DFT results

r²SCAN+rVV10 predicts that initially bare amorphous InGaZnO4, after adsorbing 1.7 HBr per nm² (1.16 nm² cell) (remark: a rebuilt layer, which a real surface needn't reach; one patch of a glass that a learned potential made) has a highest occupied level of the slab's upper half (relative to vacuum) of -7.15 eV and a lowest unoccupied level of the slab's upper half (relative to vacuum) of -5.40 eV.